First-principles data

[GFN1-xTB (tight binding)] GeSi9C4 (space group Cm): density of states within about 0.4 eV of the Fermi level = 0.086 states/eV per atom
[PBE] ordered AlP0.5As0.5 (space group R3m), uniaxially strained by -0.75% along [11-20]: volume = 22 Å³ per atom
[PBEsol] ordered W1.5Mo0.5Ru (space group Amm2), P = 8 GPa: density of states within about 0.2 eV of the Fermi level = 0.802 states/eV per atom
[PBE] HfSiGe2 (space group R3m): mean Fermi velocity = 2.046 10⁵ m/s